Simulation summary

Compound, Space group, System, Functional, Remark, Result
CuAl2 (copper dialuminide), #140, "vanadium diffusing by the vacancy mechanism, Al-site substitutional–vacancy pair, vacancy also on the Al site", RPBE on r2SCAN geometries, -, V magnetic moment at the saddle point 2.15 μ_B
Ta4N3, I4/mmm, "V on Ta's site, vacancy-ordered rock-salt structure, the lowest of the inequivalent sites", optB86b-vdW on r2SCAN geometries, -, magnetic moment on the V atom 0 μ_B
TaB2 (tantalum diboride), #191, migration of the vanadium interstitial, DFT (r2SCAN), -, local magnetic moment on V in the most stable configuration 0 μ_B; relaxation volume Ω_rel of the lowest-energy state 22.5 Å³; shortest V–B interatomic distance in the most stable configuration 1.97 Å
Si (silicon), #194, "Si-site V substitution at the I3 (T2) fault lying in the (0001) plane, charge state +1", DFT (r2SCAN), "the charge may not stay on the guest; the cell has no gap, so the charge may not stay on the guest", magnetic moment of the vanadium atom on the lattice site closest to the fault 1.23 μ_B; magnetic moment of the vanadium atom at a site remote from the fault plane 1.32 μ_B